First-principles data

When the (100) surface plane of BiSnIn (No. 107) (film 5.4 angstroms in thickness) is calculated with HSEsol (remark: doubtful), the electronic density of states near the Fermi level (within about 0.2 eV) is 0.372 states/eV per atom.